compound	space group	system	experiment	theory	calculated band gap Eg [eV]
GaLaSrO4(100)	I4mm	thickness t = 5.8 Å	-	HSE06	3.45
VTi2Si2Ge	Cmmm	-	-	PBEsol	0.00
Pd2SrSb2(100)	P4/nmm	thickness t = 11.6 Å	bulk Pd2SrSb2 (CaBe2Ge2 type, P4/nmm): band gap = 0 eV (a metal, no gap)	HSEsol	0.00
NbHf2CN2	I4mm	-	-	HSE06	0.00